DFT (r2SCAN) run on AsFe₂LaN in Cmcm, orthorhombic, (112) surface, terminated by FeAs over Fe finished: magnetic moment within the atomic spheres of the uppermost Fe atoms = 2.41 μ_B